r2SCAN run on orthorhombic Ru7NiB16 in Imm2 finished: ΔH_f = -0.25 eV/atom
r2SCAN run on monoclinic MoCa2O5 in C2 finished: ΔH_f = -2.80 eV/atom